Crystal & Symmetry & Method & Result \\
\hline
Mo4RhPt & F-43m & DFT-HSE06 & density of states within about 0.2 eV of the Fermi level 0.614 states/eV per atom \\
Ta2W3N5 & Amm2 & DFT-r2SCAN & longest distance from N to its first shell of neighbours 2.236 Å \\